Relaxed structures from a DFT study of a free-standing (101) film of 8 cation layers cut from polar orthorhombic (Pca21) ZrO2; polar axis c, with 1 HF taken up on each face per 37 Å² cell

They can include metastable forms, forms that only their symmetry keeps from distorting, and reference structures, such as a clean host or a free molecule. Many lattices were held, and may come from another functional. Learned potentials proposed many of the starting structures, and made any amorphous part.

A film (2 F, 2 H, 32 O and 16 Zr atoms), relaxed in r2SCAN+rVV10:
52
Lattice="5.0622 0 0 0 7.3253 0 0 0 30.9" pbc="T T F"
H 0.821 1.542 7
O 0.967 0.707 7.455
F 0.589 3.444 7.817
O 2.656 5.789 9.098
Zr 1.403 0.181 9.244
Zr 1.456 4.14 9.416
O 0.217 5.762 9.448
O 2.325 2.163 9.608
O 4.819 0.699 10.391
Zr 3.875 5.891 10.844
O 0.079 3.725 11.029
Zr 3.692 2.183 11.116
O 2.619 4.241 11.263
O 2.378 7.324 11.284
O 4.731 6.305 12.676
O 2.478 2.115 12.768
O 5.028 1.857 12.946
Zr 1.241 3.807 12.94
Zr 1.308 0.227 13.058
O 2.069 5.594 13.547
O 4.53 4.067 14.048
Zr 3.8 2.11 14.613
Zr 3.838 5.869 14.674
O 2.555 0.411 14.776
O 2.006 3.257 14.916
O 0.019 0.226 14.954
O 4.581 2.653 16.403
O 2.588 5.594 16.369
O 0.045 5.414 16.507
Zr 1.306 7.284 16.61
Zr 1.329 3.759 16.766
O 2.056 1.762 17.201
O 4.577 0.258 17.746
Zr 3.854 5.606 18.23
Zr 3.854 2.092 18.322
O 2.577 3.935 18.467
O 0.034 3.796 18.627
O 2.028 6.695 18.579
O 2.535 1.767 19.965
O 5.053 1.618 20.138
O 4.547 6.14 20.103
Zr 1.252 3.45 20.394
Zr 1.267 7.248 20.366
O 1.964 5.275 20.926
O 4.582 3.757 21.552
Zr 3.658 1.822 21.751
O 2.576 0.092 21.95
Zr 3.68 5.582 21.987
O 2.095 2.882 22.191
O 5.049 0.051 22.373
H 0.651 0.043 23.072
F 3.646 5.339 23.9

A film (2 F, 2 H, 32 O and 16 Zr atoms), relaxed in r2SCAN+rVV10:
52
Lattice="5.0622 0 0 0 7.3253 0 0 0 30.1" pbc="T T F"
F 0.765 0.854 6.994
H 4.592 2.425 7.718
O 4.599 3.081 8.428
O 2.508 5.81 8.524
Zr 1.283 0.159 8.75
O 0.072 5.769 8.807
Zr 1.314 4.144 9.004
O 2.104 2.15 9.14
O 4.619 0.638 9.825
Zr 3.808 5.949 10.311
Zr 3.764 2.349 10.42
O 0.025 4.008 10.695
O 2.551 4.269 10.663
O 2.136 7.191 10.704
O 2.539 2.126 12.127
O 4.598 6.441 12.154
O 0.007 1.931 12.334
Zr 1.284 3.809 12.432
Zr 1.283 0.26 12.514
O 2.038 5.622 13.006
O 4.582 4.113 13.567
Zr 3.82 2.123 14.017
Zr 3.81 5.905 14.141
O 2.542 0.463 14.201
O 2.062 3.285 14.345
O 0.006 0.253 14.41
O 4.61 2.597 15.831
O 2.541 5.683 15.825
Zr 1.305 0.018 16.065
O 5.059 5.45 16.054
Zr 1.273 3.783 16.155
O 2.104 1.824 16.56
O 4.723 0.293 17.321
O 2.582 3.959 17.746
Zr 3.796 2.03 17.756
Zr 3.806 5.664 17.781
O 2.269 7.065 18.019
O 0.038 3.651 18.112
O 4.972 5.945 19.498
O 2.651 1.996 19.554
Zr 1.403 3.63 19.715
O 2.5 5.388 19.803
Zr 1.499 0.017 19.924
O 0.159 1.598 19.877
O 0.077 3.833 21.193
Zr 3.891 5.457 21.251
O 2.998 0.13 21.352
Zr 3.907 2.071 21.409
O 2.713 3.668 21.639
O 0.521 6.611 21.848
H 0.569 7.221 22.598
F 4.775 1.603 23.106

A film (2 F, 2 H, 32 O and 16 Zr atoms), relaxed in r2SCAN+rVV10:
52
Lattice="5.0622 0 0 0 7.3253 0 0 0 30.3" pbc="T T F"
F 0.568 0.654 7.02
H 4.58 2.337 7.608
O 4.633 2.93 8.368
O 2.455 5.786 8.535
Zr 1.294 0.116 8.755
O 2.171 2.09 8.925
O 0.022 5.736 8.938
Zr 1.259 4.077 8.953
O 4.985 0.63 10.209
Zr 3.664 2.182 10.349
O 2.57 4.154 10.506
Zr 3.782 5.842 10.45
O 2.486 0.121 10.629
O 0.051 3.765 10.675
O 2.573 2.244 12.134
O 4.99 6.043 12.105
Zr 1.266 0.298 12.36
Zr 1.3 3.882 12.389
O 0.078 1.958 12.585
O 2.438 5.634 12.572
O 2.544 0.442 13.967
O 5.043 4.133 13.971
Zr 3.79 5.758 14.112
Zr 3.812 2.083 14.154
O 0.014 0.048 14.335
O 2.509 3.697 14.297
O 0.015 2.242 15.802
O 2.584 5.898 15.794
Zr 1.305 0.195 15.946
Zr 1.295 3.868 15.994
O 2.566 1.82 16.109
O 0.075 5.523 16.205
O 2.741 3.94 17.428
O 0.117 0.381 17.621
Zr 3.812 2.006 17.755
Zr 3.813 5.645 17.786
O 2.666 0.051 17.93
O 0.095 3.633 18.027
O 2.44 2.172 19.393
Zr 1.342 0.12 19.506
O 2.31 5.423 19.528
O 4.862 5.949 19.646
Zr 1.121 3.754 19.803
O 4.994 1.6 19.946
O 2.574 0.173 21.14
O 4.765 3.819 21.175
Zr 3.551 2.084 21.344
Zr 3.546 5.484 21.301
O 2.341 3.737 21.574
O 4.493 6.233 22.809
F 4.226 1.604 23.1
H 4.522 7.076 23.28

A film (2 F, 2 H, 32 O and 16 Zr atoms), relaxed in r2SCAN+rVV10:
52
Lattice="5.0622 0 0 0 7.3253 0 0 0 30.6" pbc="T T F"
H 1.977 6.274 6.993
F 1.701 4.418 7.193
O 1.946 7.119 7.461
O 4.878 2.278 8.715
Zr 1.026 3.932 8.948
Zr 1.019 0.535 8.983
O 2.24 2.198 9.108
O 0.053 5.844 9.153
O 2.47 4.413 10.349
Zr 3.656 2.26 10.484
O 2.342 0.07 10.634
O 4.852 0.594 10.769
Zr 3.883 5.893 10.787
O 4.979 3.837 10.896
O 2.646 2.384 12.265
O 0.154 5.953 12.356
Zr 1.288 0.37 12.493
Zr 1.291 4.006 12.539
O 2.664 5.642 12.666
O 0.235 2.08 12.877
O 2.608 0.491 14.082
O 0.037 4.193 14.196
Zr 3.832 2.164 14.31
Zr 3.842 5.811 14.346
O 0.057 0.109 14.483
O 2.547 3.794 14.471
O 0.016 2.298 15.996
O 2.589 5.982 15.978
Zr 1.31 0.277 16.109
Zr 1.299 3.926 16.145
O 2.574 1.884 16.252
O 0.068 5.592 16.36
O 2.762 3.997 17.574
O 0.124 0.429 17.781
Zr 3.82 2.083 17.923
Zr 3.816 5.715 17.957
O 2.681 0.137 18.103
O 0.098 3.736 18.191
O 2.428 2.24 19.564
Zr 1.341 0.206 19.658
O 2.295 5.478 19.664
O 4.843 6.048 19.852
Zr 1.103 3.806 19.973
O 4.983 1.705 20.057
O 2.57 0.209 21.295
O 4.757 3.913 21.358
Zr 3.568 2.151 21.524
Zr 3.49 5.538 21.453
O 2.328 3.845 21.739
O 4.348 1.524 23.162
F 4.19 6.129 23.17
H 4.394 0.668 23.607

A film (2 F, 2 H, 32 O and 16 Zr atoms), relaxed in r2SCAN+rVV10:
52
Lattice="5.0622 0 0 0 7.3253 0 0 0 31.6" pbc="T T F"
H 1.621 5.44 7.005
O 1.61 4.595 7.471
F 1.468 0.056 7.56
O 4.919 2.38 9.087
Zr 1.128 4.045 9.234
Zr 0.994 0.661 9.34
O 2.3 2.213 9.385
O 0.176 5.961 9.598
O 2.756 4.494 10.408
Zr 3.665 2.455 10.808
O 2.354 0.067 10.963
O 4.871 0.745 11.147
Zr 3.951 5.968 11.181
O 0.036 3.931 11.357
O 2.403 2.448 12.417
Zr 1.338 0.494 12.761
O 0.106 6.11 12.898
O 2.652 5.493 12.978
Zr 1.181 3.998 13.103
O 0.149 2.046 13.47
O 2.679 0.486 14.288
Zr 3.719 5.853 14.701
O 0.007 4.271 14.811
O 2.505 3.624 14.905
Zr 3.877 2.041 14.985
O 4.955 0.07 15.344
O 2.425 5.89 16.256
Zr 1.346 3.917 16.612
O 5.034 2.338 16.693
O 2.536 1.69 16.786
Zr 1.188 0.106 16.899
O 0.148 5.473 17.311
O 2.679 3.913 18.129
Zr 3.711 1.962 18.495
O 0.121 0.468 18.621
O 2.638 7.177 18.7
Zr 3.868 5.464 18.836
O 4.933 3.512 19.183
O 2.567 2.028 20.241
Zr 1.42 7.318 20.417
O 2.339 5.216 20.45
O 4.885 5.894 20.634
Zr 1.135 3.505 20.791
O 0.226 1.465 21.194
O 2.707 7.324 22
O 4.831 3.746 22.213
Zr 3.526 5.3 22.255
Zr 3.659 1.915 22.366
O 2.389 3.581 22.511
F 4 5.907 24.035
O 4.138 1.366 24.13
H 4.149 0.521 24.595

A film (2 F, 2 H, 32 O and 16 Zr atoms), relaxed in r2SCAN+rVV10:
52
Lattice="5.0622 0 0 0 7.3253 0 0 0 30.3" pbc="T T F"
F 0.569 0.61 7.018
H 4.595 2.296 7.602
O 4.645 2.892 8.361
O 2.466 5.744 8.531
Zr 1.304 0.072 8.751
O 2.183 2.048 8.916
O 0.032 5.693 8.939
Zr 1.271 4.037 8.951
O 4.998 0.59 10.205
Zr 3.677 2.142 10.335
O 2.587 4.111 10.5
Zr 3.796 5.803 10.454
O 2.499 0.079 10.623
O 0.07 3.716 10.676
O 2.612 2.2 12.132
O 5.017 6.002 12.101
Zr 1.295 0.253 12.363
Zr 1.328 3.832 12.387
O 0.121 1.915 12.598
O 2.469 5.588 12.567
O 2.577 0.395 13.966
O 0.014 4.091 13.972
Zr 3.819 5.71 14.109
Zr 3.845 2.036 14.156
O 2.54 3.65 14.296
O 0.046 7.323 14.339
O 0.048 2.196 15.803
O 2.621 5.849 15.793
Zr 1.339 0.144 15.948
Zr 1.332 3.819 15.996
O 2.601 1.771 16.111
O 0.115 5.475 16.214
O 2.778 3.892 17.43
O 0.156 0.335 17.624
Zr 3.85 1.957 17.755
Zr 3.852 5.596 17.792
O 2.705 0 17.932
O 0.132 3.581 18.032
O 2.484 2.122 19.396
Zr 1.384 0.069 19.51
O 2.351 5.372 19.533
O 4.902 5.899 19.649
Zr 1.164 3.702 19.805
O 5.039 1.549 19.954
O 2.617 0.122 21.144
O 4.808 3.769 21.178
Zr 3.595 2.031 21.349
Zr 3.588 5.431 21.306
O 2.384 3.685 21.578
O 4.536 6.18 22.812
F 4.28 1.551 23.101
H 4.567 7.024 23.282

A film (2 F, 2 H, 32 O and 16 Zr atoms), relaxed in r2SCAN+rVV10:
52
Lattice="5.0622 0 0 0 7.3253 0 0 0 30.4" pbc="T T F"
F 0.452 0.66 6.993
H 4.589 2.404 7.526
O 4.628 3.014 8.275
O 2.447 5.753 8.495
Zr 1.319 0.147 8.677
O 2.188 2.126 8.75
Zr 1.231 4.108 8.92
O 0.03 5.822 8.971
O 0.123 0.852 10.192
Zr 3.66 2.18 10.198
O 2.571 4.065 10.446
Zr 3.741 5.773 10.447
O 2.602 0.178 10.462
O 0.038 3.82 10.683
O 2.718 2.144 12.073
O 4.848 6.338 12.067
Zr 1.34 0.334 12.201
Zr 1.399 3.781 12.371
O 2.402 5.657 12.355
O 0.266 2.005 12.786
O 2.445 0.316 13.933
O 0.253 4.472 13.926
Zr 3.753 5.775 13.983
O 2.681 3.71 14.136
Zr 3.786 1.907 14.191
O 4.902 0.077 14.603
O 2.689 5.733 15.742
O 4.862 2.588 15.794
Zr 1.376 3.871 15.84
O 2.452 1.822 15.983
Zr 1.356 0.029 16.054
O 0.271 5.51 16.515
O 2.478 3.819 17.546
O 0.292 0.724 17.665
Zr 3.738 1.992 17.706
O 2.704 7.252 17.807
Zr 3.766 5.421 17.858
O 4.846 3.607 18.431
O 2.63 1.89 19.439
Zr 1.411 0.061 19.532
O 4.755 6.186 19.523
O 2.334 5.376 19.592
Zr 1.313 3.531 19.913
O 0.253 1.649 20.377
Zr 3.734 5.438 21.229
O 2.468 0.021 21.297
O 2.82 3.533 21.43
O 0.269 4.313 21.367
Zr 3.722 1.646 21.597
O 4.659 6.972 22.32
H 0.477 6.93 22.706
F 4.142 2.105 23.407

A film (2 F, 2 H, 32 O and 16 Zr atoms), relaxed in r2SCAN+rVV10:
52
Lattice="5.0622 0 0 0 7.3253 0 0 0 30.3" pbc="T T F"
F 0.756 0.793 7
H 4.587 2.35 7.729
O 4.589 3.014 8.433
O 2.503 5.738 8.528
Zr 1.274 0.089 8.754
O 0.066 5.698 8.8
Zr 1.309 4.075 9.009
O 2.09 2.078 9.155
O 4.591 0.566 9.805
Zr 3.801 5.881 10.305
Zr 3.767 2.285 10.422
O 0.022 3.954 10.695
O 2.548 4.196 10.674
O 2.109 7.103 10.711
O 2.536 2.042 12.136
O 4.573 6.396 12.155
O 0.001 1.86 12.299
Zr 1.272 3.735 12.439
Zr 1.281 0.194 12.527
O 1.998 5.55 13.034
O 4.515 4.036 13.503
Zr 3.812 2.057 13.991
Zr 3.82 5.849 14.125
O 2.541 0.382 14.242
O 0.006 0.23 14.392
O 1.987 3.153 14.357
O 4.528 2.615 15.825
O 2.553 5.538 15.808
O 0.012 5.389 15.949
Zr 1.288 7.24 16.065
Zr 1.291 3.73 16.19
O 1.976 1.737 16.675
O 4.51 0.204 17.158
Zr 3.813 2.044 17.716
Zr 3.821 5.599 17.71
O 2.559 3.889 17.888
O 0.007 3.768 18.047
O 1.992 6.69 18.009
O 2.505 1.703 19.444
O 5.028 1.572 19.472
O 4.508 6.042 19.624
Zr 1.264 3.384 19.724
Zr 1.28 7.189 19.878
O 1.902 5.25 20.194
Zr 3.752 1.735 21.14
O 4.87 3.627 21.099
Zr 3.532 5.182 21.401
O 2.724 7.295 21.372
O 2.481 3.233 21.549
O 0.223 0.429 21.83
H 0.864 0.404 22.546
F 3.698 5.422 23.3
